DFT results

Ca$_{2}$ZrTiSi$_{2}$O$_{10}$ (P$\bar{1}$) by DFT-r2SCAN → n(Zr 4d) per atom summed over filled states 1.7, centre of gravity of the occupied Zr 4d states with respect to the top of the valence band -2.99 eV, n(Ti 3d) per atom summed over filled states 1.9, centre of gravity of the occupied Ti 3d states with respect to the top of the valence band -2.85 eV, n(Si 3p) per atom summed over filled states 0.9, centre of gravity of the occupied Si 3p states with respect to the top of the valence band -3.92 eV